[LDA] trigonal SnSeTe (P3m1, #156), (0001) biaxial strain, ε = +2%: density of states within about 0.2 eV of the Fermi level = 0.527 states/eV per atom, mean Fermi velocity = 7.781 10⁵ m/s
[BLYP] B2 IrAl (Pm-3m) (remark: doubtful): density of states within about 0.2 eV of the Fermi level = 0.311 states/eV per atom, mean Fermi velocity = 3.528 10⁵ m/s